According to r²SCAN on HSE06 geometries, a Cr$_{\mathrm{Hf}}$ center in HfZrO$_{4}$ (HZO) in Pc, No. 7 (polar orthorhombic phase, Hf and Zr in alternate (001) planes, charge -1, spin 3/2, about C1 symmetry, nucleus: Zr with 7 O at 2.04 to 2.27 Å, 3.36 Å from the atom with the most spin) (remark: not checked against measurements) has a ⁹¹Zr nuclear quadrupole coupling constant (NQCC) of -21.9 MHz.

According to HSE06, Cl on O's site next to Nb on Zr's site in monoclinic ZrO2 in P21/c (charge +1, spin 1/2, on the O site with 3 Zr at a mean 2.09 Å, about C1 symmetry, nucleus: Zr with 7 O at 2.04 to 2.26 Å, 3.35 Å from the atom with the most spin) (remark: not checked against measurements) has a ⁹¹Zr nuclear quadrupole coupling constant (NQCC) of -28.1 MHz and an asymmetry parameter η of 0.18.